Computed values

hafnium germanate (No. 12) by DFT-PBEsol => formation enthalpy -2.5 eV atom⁻¹